Calculated properties

HSE06-D3(BJ)//r2SCAN+rVV10 predicts that the reaction SiH2Cl2(g) → SiHCl2* + H* (dissociative adsorption) at the two atoms of one dimer (bare Si and bare Si) on clean Si(001)-(2×1) under +3.0% biaxial strain (2.51 nm² slab cell) (remark: r2SCAN+rVV10 missed its lab check on barriers) has an activation barrier (from the adsorbed state) of 0.18 eV, a transition-state energy (relative to the separated reactants) of -0.42 eV, a reverse barrier of 2.13 eV and an overall barrier (largest rise from any state to a later one) of 0.18 eV.
HSE06-D3(BJ)//r2SCAN+rVV10 gives the etch step (*O)3TiF + HF(g) → (*O)2TiF2···*OH (HF adding across the Ti-O back bond; Ti in place of the reacting Si atom) on α-cristobalite SiO₂(101) at a single-silanol coverage of 4.9 groups/nm² (periodic slab with a lateral area of 1.63 nm²) (remark: r2SCAN+rVV10 missed its lab check on barriers) an activation barrier (from the adsorbed state) of 0.35 eV, a transition-state energy (relative to the separated reactants) of 0.00 eV, a reverse barrier of 0.43 eV and an overall barrier (largest rise from any state to a later one) of 0.35 eV.